DFT results

The (110) surface of Ir3Ni (Pmmm) (8.7 Å film) was studied in GGA-PBEsol, where its work function equals 5.52 eV.
Within r²SCAN+D3(BJ)-ATM, the (110) surface plane of Sc-Nb-Ru-Rh compound ScNbRuRh (F4̄3m, No. 216) (6.7 Å thick film) is found to have a work function of 4.25 eV.
A film with its surfaces parallel to the (100) planes of Ag-Al compound Ag₄Al₃ (parent-cubic {211} orientation, thickness of about 11 Å, with replacement of the outermost silver by lithium) was studied in HSE, where its work function equals 2.87 eV.
The (100) surface of SrNi2Sb2 (P4/nmm) (8.9 Å film) was studied in GGA-PBEsol, where its work function equals 3.92 eV.
The (101) surface of Nb2Rh (I4/mcm) (8.0 Å film) was studied in HSE, where its work function equals 4.25 eV.
The (101) surface plane of ruthenium iridium silicide Ru₂IrSi₃ (P4/mmm, No. 123) (11.2 Å thick film) was studied in optB86b-vdW, where its work function equals 4.90 eV.
The (010) surface plane of Ti-Ta-Al compound TiTaAl₄ (Cmcm, No. 63) (6.1 Å thick film) was studied in r²SCAN+SOC, where its work function equals 4.25 eV.
The (001) surface plane of Au-Cu-In compound AuCuIn (I4/mmm, No. 139) (6.8 Å thick film) was studied in r²SCAN, where its work function equals 4.28 eV.